With r2SCAN+rVV10, we obtain for PhSH adsorbed on β-Si3N4(0001) with 6.0 NH2 and 6.0 NH per nm² (intact molecule, surface coverage 0.67 nm^-2) (remark: not checked against measurements) an adsorption energy (negative if bound) of -0.56 eV.
Calculations on the Se–Hg pair (neutral atoms, isolated) (pair energy minus the sum of the isolated-atom energies, lowest state found) with scalar-relativistic LDA (remark: not checked against measurements) yield an interaction energy (2.4 Å apart) of -1.096 eV.
Calculations on an O atom (bonded to 4 In; 3.52 Å from the defect) at an O vacancy holding two H (charge 0; as two H on metals; the missing O was bonded to 3 In; nearest metals In at 1.9 Å, In at 2.1 Å, In at 2.1 Å, In at 3.7 Å and In at 3.7 Å) in amorphous ternary oxide containing indium and gallium in a mole ratio of 3 to 1 with HSE06 on r2SCAN geometries (remark: such values missed their lab check; a learned potential made the glass) yield a quadrupole coupling C_Q of ¹⁷O of 1.51 MHz.
Calculations on Cl adatom on Cu(111) with detailed balance with unit sticking on optB88-vdW//rev-vdW-DF2 (remark: the same calculation in rev-vdW-DF2 missed its lab check on binding energies) yield a log10 of the desorption rate constant in s⁻¹ (200 °C) of -21.0, a log10 of the desorption rate constant in s⁻¹ (300 °C) of -14.8 and a log10 of the desorption rate constant in s⁻¹ (400 °C) of -10.5.
Calculations on an arsenic-on-germanium substitution (As_Ge) in cristobalite-like germanium(IV) selenide (I-42d) with HSE (remark: a charge may not be stable; this method missed its lab check on levels) yield a zero phonon line (hole capture at charge -1) of 1.26 eV, a relaxation energy (hole capture at charge -1) of 0.47 eV, a mean phonon energy (hole capture at charge -1) of 18 meV, a lower bound on the Huang Rhys factor (hole capture at charge -1) of 25.7, a classical barrier to nonradiative capture (hole capture at charge -1) of 0.33 eV and an emission peak if radiative (hole capture at charge -1) of 0.79 eV.
Calculations on the reaction WCl5 → WCl5* (between the inhibitors) at a full inhibitor layer of bis(dimethylamino)dimethylsilane (bound by SiMe2(NMe2)2 → SiC4H12N* + C2H6N*; 1.3 per nm²) on pristine W(110) (supercell area of 1.48 nm²) with r2SCAN+rVV10 (remark: not checked against measurements; the adsorbed precursor is ionized, so this holds only at about one per cell; the top may be a constrained point on the way into the layer) yield an activation barrier (from the adsorbed state) of 0.03 eV.
With r2SCAN+rVV10, we obtain for a surface O atom (bonded to Si, and to Hf of the adsorbate; 0.3 Å below the adsorbate-free surface's top heavy atom) beside the adsorbed product of the step O-H* + Hf(OMe)4 → O-Hf(OMe)3* + MeOH on α-cristobalite SiO2(101) with 4.9 Q³ silanols/nm² (adsorption density 0.61 nm⁻²) (remark: the product may have lower forms) a bond length O-Si of 1.60 Å and a bond length O-Hf (to the adsorbate) of 1.95 Å.
Calculations on the gas-phase dissociative electron attachment e⁻ + EtC≡CEt → CH3CH2CCCH2CH2 + H⁻ (parent molecule: 3-hexyne) with r2SCAN-D4//ωB97X-D3(BJ) (remark: not checked against measurements) yield a thermochemical threshold energy at 0 K of 3.42 eV.